We ran r²SCAN on double perovskite Sr2TmRuO6 and found that its one-dimensional rms displacement of Sr atoms at 298 K is 0.087 Å, its one-dimensional rms displacement of Tm atoms at 298 K is 0.059 Å, its one-dimensional rms displacement of Ru atoms at 298 K is 0.052 Å and its one-dimensional rms displacement of O atoms at 298 K is 0.089 Å.